Computed values

Calculations on a neutral vacant nickel site in Hf₃NiPt₂InSnSb (Imm2) (μ_Ni at the Ni-rich limit) with DFT (PBEsol) yield a defect formation energy of 2.80 eV.
With r2SCAN meta-GGA, we obtain for a neutral Pt vacancy in Pt3Zn7 (Imm2) (Pt-rich) a defect formation energy of 0.53 eV.
Calculations on a neutral vacant nitrogen site in Ti₃GeN₂ (P6₃/mmc) (μ_N at the N-rich limit) with r2SCAN meta-GGA yield a defect formation energy of 3.43 eV.
Calculations on a neutral N vacancy in Li13Zn11N12 (Pmm2) (N-rich) with r2SCAN meta-GGA yield a defect formation energy of 0.27 eV.
With r2SCANh, we obtain for a neutral vacant indium site in Ba₅In₃HfTa₃O₁₈ (C2/m) (μ_In at the In-rich limit) a defect formation energy of 0.41 eV.
Calculations on a neutral Zn vacancy in Mg2Zn16P6Se9 (F222) (Zn-rich) with r2SCAN+rVV10 yield a defect formation energy of 0.69 eV.
Calculations on a neutral Cd vacancy in Ba2CdAs2 (Pmmn) (Cd-rich) with r2SCAN meta-GGA yield a defect formation energy of 1.60 eV.
Calculations on a neutral vacant oxygen site in BeTi(AsO₄)₂ (I4̄) (μ_O at the O-rich limit) with HSE06 hybrid DFT yield a defect formation energy of 1.76 eV.
With r2SCAN meta-GGA, we obtain for a neutral vacant oxygen site in PbBe₃O₄ (P6̄2c) (μ_O at the O-rich limit) a defect formation energy of 5.77 eV.
With r2SCAN+rVV10, we obtain for a neutral vacant tellurium site in K₁₂Hg₂AsTe₅ (R3̄m) (μ_Te at the Te-rich limit) a defect formation energy of 3.93 eV.
With r2SCAN meta-GGA, we obtain for a neutral N vacancy in Zr2SnN (P63/mmc) (N-rich) a defect formation energy of 3.75 eV.
With r2SCAN meta-GGA, we obtain for a neutral N vacancy in MgScZrN3 (C2/m) (N-rich) a defect formation energy of 3.46 eV.